Calculated properties

We ran r2SCAN on cubic MnAlCr₄S₈ [F4̄3m] and found that its root-mean-square displacement of Mn along one axis at 0 K is 0.046 Å, its root-mean-square displacement of Al along one axis at 0 K is 0.051 Å, its root-mean-square displacement of Cr along one axis at 0 K is 0.042 Å and its root-mean-square displacement of S along one axis at 0 K is 0.049 Å.

We ran r2SCAN on Ca3(BO3)P [P63/mmc] and found that its root-mean-square displacement of Ca along one axis at 0 K is 0.050 Å, its root-mean-square displacement of B along one axis at 0 K is 0.052 Å, its root-mean-square displacement of P along one axis at 0 K is 0.056 Å and its root-mean-square displacement of O along one axis at 0 K is 0.059 Å.

We ran r²SCAN+U on Y2W2O7 [C2/m] and found that its root-mean-square displacement of Y along one axis at 0 K is 0.037 Å, its root-mean-square displacement of W along one axis at 0 K is 0.026 Å and its root-mean-square displacement of O along one axis at 0 K is 0.054 Å.

When orthorhombic La₂InSbO₇ [Imma] is calculated with r2SCAN, the root-mean-square displacement of La along one axis at 0 K is 0.033 Å, the root-mean-square displacement of In along one axis at 0 K is 0.032 Å, the root-mean-square displacement of Sb along one axis at 0 K is 0.028 Å and the root-mean-square displacement of O along one axis at 0 K is 0.056 Å.

When hexagonal Sr₅Ir₃O₁₂ [P6̄2m] is calculated with r2SCAN, the root-mean-square displacement of Sr along one axis at 0 K is 0.038 Å, the root-mean-square displacement of Ir along one axis at 0 K is 0.026 Å and the root-mean-square displacement of O along one axis at 0 K is 0.054 Å.

When orthorhombic Ag₂GeO₃ [P2₁2₁2₁] is calculated with r2SCAN, the root-mean-square displacement of Ag along one axis at 0 K is 0.046 Å, the root-mean-square displacement of Ge along one axis at 0 K is 0.039 Å and the root-mean-square displacement of O along one axis at 0 K is 0.062 Å.

When orthorhombic SrPdZn [Pnma] is calculated with r2SCAN, the root-mean-square displacement of Sr along one axis at 0 K is 0.044 Å, the root-mean-square displacement of Pd along one axis at 0 K is 0.045 Å and the root-mean-square displacement of Zn along one axis at 0 K is 0.050 Å.

When orthorhombic YRuO₃ [Pnma] is calculated with r2SCAN, the root-mean-square displacement of Y along one axis at 0 K is 0.036 Å, the root-mean-square displacement of Ru along one axis at 0 K is 0.030 Å and the root-mean-square displacement of O along one axis at 0 K is 0.054 Å.

When cubic Sr₆HfO₈ [Fm3̄m] is calculated with r2SCAN, the root-mean-square displacement of Sr along one axis at 0 K is 0.039 Å, the root-mean-square displacement of Hf along one axis at 0 K is 0.028 Å and the root-mean-square displacement of O along one axis at 0 K is 0.058 Å.

When rhombohedral La₆NbO₁₂ [R3̄] is calculated with r2SCAN, the root-mean-square displacement of La along one axis at 0 K is 0.035 Å, the root-mean-square displacement of Nb along one axis at 0 K is 0.034 Å and the root-mean-square displacement of O along one axis at 0 K is 0.061 Å.

We ran r²SCAN+U on trigonal BiCoRuO₆ [P312] and found that its root-mean-square displacement of Bi along one axis at 0 K is 0.031 Å, its root-mean-square displacement of Co along one axis at 0 K is 0.035 Å, its root-mean-square displacement of Ru along one axis at 0 K is 0.030 Å and its root-mean-square displacement of O along one axis at 0 K is 0.056 Å.

When Cs2CuCl4 [Pnma] is calculated with r²SCAN+rVV10, the root-mean-square displacement of Cs along one axis at 0 K is 0.054 Å, the root-mean-square displacement of Cu along one axis at 0 K is 0.053 Å and the root-mean-square displacement of Cl along one axis at 0 K is 0.071 Å.

When trigonal LaBiSnO₆ [P3̄1c] is calculated with r2SCAN, the root-mean-square displacement of La along one axis at 0 K is 0.035 Å, the root-mean-square displacement of Bi along one axis at 0 K is 0.028 Å, the root-mean-square displacement of Sn along one axis at 0 K is 0.032 Å and the root-mean-square displacement of O along one axis at 0 K is 0.058 Å.

We ran r²SCAN+rVV10 on tetragonal AlPTe₄ [P4̄2c] and found that its root-mean-square displacement of Al along one axis at 0 K is 0.058 Å, its root-mean-square displacement of P along one axis at 0 K is 0.053 Å and its root-mean-square displacement of Te along one axis at 0 K is 0.047 Å.

We ran r2SCAN on orthorhombic SrAgScSe₂S [Cmcm] and found that its root-mean-square displacement of Ag along one axis at 0 K is 0.046 Å, its root-mean-square displacement of Sr along one axis at 0 K is 0.047 Å, its root-mean-square displacement of Sc along one axis at 0 K is 0.053 Å, its root-mean-square displacement of Se along one axis at 0 K is 0.044 Å and its root-mean-square displacement of S along one axis at 0 K is 0.054 Å.

We ran r2SCAN on tetragonal EuZnSbF [P4/nmm] and found that its root-mean-square displacement of Eu along one axis at 0 K is 0.040 Å, its root-mean-square displacement of Zn along one axis at 0 K is 0.052 Å, its root-mean-square displacement of Sb along one axis at 0 K is 0.040 Å and its root-mean-square displacement of F along one axis at 0 K is 0.066 Å.